Computed values

Q: What does GGA-PBEsol give for hexagonal SnInSb (P6₃mc, no. 186)?
A: The volume is 28.8 Å³ per atom.

Q: What does HSE give for a Ru dopant on a Co site in rhombohedral Co₃MnHf₂ (R-3m, no. 166) (1 in 12) (remark: doubtful)?
A: The net spin moment of the cell is 24.24 μB.

Task: estimate the r²SCAN result for a neutral Mg-on-Sb antisite (4-fold site) in Sr2MgIr4Sb3 (P-4m2) (30-atom cell, from the pure elements).
Answer: formation energy 1.11 eV

Task: estimate the r²SCAN result for a neutral As-on-Ga antisite defect (site 2 of 2) in orthorhombic GaBAs₂ (Fmm2, no. 42) (32-atom cell).
Answer: mean outward shift of the defect site's first shell of neighbours 0.082 Å and largest shift of a host atom 0.278 Å

Task: estimate the r²SCAN result for the (010) surface of LaCoC (P21/c) (9.4 Å film).
Answer: mean distance to the nearest neighbour 2.066 Å, distance between the film's outermost nuclei 8.327 Å and shortest distance between two atoms 1.789 Å

Q: What does HSE give for tetragonal Pt₈Ge (I4/mmm, no. 139)?
A: The density of states within about 0.2 eV of the Fermi level is 0.760 states/eV per atom.

Q: What does HSE give for a Mo dopant on a Cr site in C15 Cr₂Ti (1 in 16)?
A: The density of states within about 0.4 eV of the Fermi level is 0.413 states/eV per atom.

Q: What does rVV10 give for a 2D sheet of monoclinic Sn₃TiS₂Se₆ (Cm, no. 8) (2 layers)?
A: The work function is 6.01 eV.

Task: estimate the r²SCAN result for a neutral Sc vacancy (next to 3 As, 2 Ge and 10 Sc) in Sc10Ge3As3 (P-62m) (32-atom cell, from the pure elements).
Answer: formation energy 2.41 eV

Task: estimate the rVV10 result for a Cd dopant on an Al site in tetragonal AlGa₄Pd (I4/mcm, no. 140) (12.5% Cd).
Answer: density of states within about 0.4 eV of the Fermi level 0.304 states/eV per atom

Q: What does r²SCAN give for a cubic SnInCu(110) slab (F-43m, no. 216) (17.8 Å film)?
A: The work function is 4.36 eV.

Task: estimate the LDA result for a tetragonal SnNi₂Pu₂(100) slab (P4/mbm, no. 127) (10.6 Å film) (remark: not the ground state).
Answer: density of states within about 0.2 eV of the Fermi level 3.523 states/eV per atom, spin polarisation near the Fermi level 86.37 % and largest spin moment on one atom 4.930 μB

Q: What does HSE give for YSc4Hf (Amm2)?
A: The density of states within about 0.2 eV of the Fermi level is 1.139 states/eV per atom.

Q: What does optB88-vdW give for a 2D sheet of tetragonal MoFeO₄Cl (P4/nmm, no. 129) (2 layers) (remark: not the ground state)?
A: The electron affinity is 7.11 eV.

Q: What does HSE give for RhAuSn2 (P-3m1)?
A: The density of states within about 0.2 eV of the Fermi level is 0.356 states/eV per atom and the mean Fermi velocity is 10.26 10⁵ m/s.

Q: What does PBEsol+DMFT give for a Ga dopant on a Si site in tetragonal Co₃Si (I4/mcm, no. 140) (1 in 8)?
A: The largest lasting moment of a d shell in the paramagnet is 0.416 μB and the largest instantaneous moment of a d shell is 1.472 μB.